First-principles data

crystal, space group, case, method, remark, result
BaHfSe2, R3m, -, PBE, -, density of states within about 0.2 eV of the Fermi level 0.899 states/eV per atom; mean Fermi velocity 1.982 10⁵ m/s
SnPt2Se6, P-3m1, -, LDA, -, density of states within about 0.2 eV of the Fermi level 0.192 states/eV per atom
rock-salt titanium carbide, Fm-3m, -, WC, -, density of states within about 0.2 eV of the Fermi level 0.152 states/eV per atom; mean Fermi velocity 5.619 10⁵ m/s
CuAg2BN2, I4/mmm, -, PBEsol, -, density of states within about 0.2 eV of the Fermi level 0.407 states/eV per atom
tetragonal C1 Nb2 Si1, P4/mmm, "+2% (001) biaxial strain, out-of-plane dimension fixed", r2SCAN, -, density of states within about 0.2 eV of the Fermi level 0.526 states/eV per atom; mean Fermi velocity 5.832 10⁵ m/s
In4NSb3, P3m1, -, PBE+D3(BJ), -, density of states within about 0.2 eV of the Fermi level 0.223 states/eV per atom
Pt2Ge, P63/mmc, on the lattice of Co2Ge, PBEsol, -, density of states within about 0.2 eV of the Fermi level 0.405 states/eV per atom
ScCuMn2S4, P4/mmm, -, PBEsol, -, density of states within about 0.2 eV of the Fermi level 0.512 states/eV per atom; spin polarisation near the Fermi level 34.88 %; largest spin moment on one atom 1.192 μB
cubic Cr1 Hf3 N4, Pm-3m, lattice parameters set to Hf3TiN4 values, PBE, -, density of states within about 0.2 eV of the Fermi level 0.301 states/eV per atom; spin polarisation near the Fermi level 15.35 %; shear modulus (Hill average) 159.1 GPa; Young's modulus (Hill average) 394.3 GPa; elastic constant C11 535.1 GPa; elastic constant C12 110.5 GPa
Fe4C, Pm-3m, on the lattice of V4C, PBE, -, density of states within about 0.2 eV of the Fermi level 1.033 states/eV per atom; spin polarisation near the Fermi level -57.57 %; largest spin moment on one atom 3.082 μB
tetragonal B2 Co1 V1, I-4m2, -, optB88-vdW, -, density of states within about 0.2 eV of the Fermi level 0.501 states/eV per atom
hexagonal Al5 Co3 Ru2, P-6m2, -, PBE, -, density of states within about 0.2 eV of the Fermi level 0.843 states/eV per atom; spin polarisation near the Fermi level -13.04 %; largest spin moment on one atom 1.014 μB
hexagonal Nb2 S1 Se1, P-6m2, -, r2SCAN+D3(BJ)-ATM, -, density of states within about 0.2 eV of the Fermi level 0.693 states/eV per atom; mean Fermi velocity 4.825 10⁵ m/s
SnCd3Se2Te2, P4mm, -, optB88-vdW, -, density of states within about 0.2 eV of the Fermi level 0.268 states/eV per atom
rhombohedral N2 Pb1 V1, R-3m, at a pressure of 8 GPa, PBEsol, doubtful, density of states within about 0.2 eV of the Fermi level 0.378 states/eV per atom
rhombohedral Hf1 N5 Ti2 Zr2, R-3m, "biaxial ε_∥ = -2.4%, (0001) plane", PBE, -, density of states within about 0.2 eV of the Fermi level 0.371 states/eV per atom
orthorhombic In1 Zn1, Pmma, -, PBEsol, -, density of states within about 0.2 eV of the Fermi level 0.389 states/eV per atom; mean Fermi velocity 11.83 10⁵ m/s
trigonal Hf1 Se6 Sn1 V1, P3m1, -, PBE, -, density of states within about 0.2 eV of the Fermi level 0.335 states/eV per atom; spin polarisation near the Fermi level 66.29 %; largest spin moment on one atom 1.822 μB
hexagonal Co2 Mo1 P4 V1, P-6m2, "under uniaxial strain of +3% in the [0001] direction, other dimensions fixed", LDA, -, "density of states within about 0.2 eV of the Fermi level 0.444 states/eV per atom; energy relative to the unstrained cell 13.60 meV/atom; uniaxial stress, positive in tension 11.62 GPa"
cubic hafnium monosulfide (HfS), Fm-3m, -, PBEsol, -, density of states within about 0.2 eV of the Fermi level 0.589 states/eV per atom; mean Fermi velocity 8.499 10⁵ m/s
Na2Hg, I4/mcm, -, PBE, doubtful, density of states within about 0.2 eV of the Fermi level 0.432 states/eV per atom
L21 VCo2Sn, -, -, PBE, -, density of states within about 0.2 eV of the Fermi level 0.919 states/eV per atom; mean Fermi velocity 1.654 10⁵ m/s; spin polarisation near the Fermi level 89.71 %; largest spin moment on one atom 1.049 μB
PtNiAgCu5, Pmm2, -, PBEsol, -, density of states within about 0.2 eV of the Fermi level 0.478 states/eV per atom
tetragonal Mg1 Pb2 Sn2 Te5, P4mm, -, r2SCAN, doubtful, density of states within about 0.2 eV of the Fermi level 0.241 states/eV per atom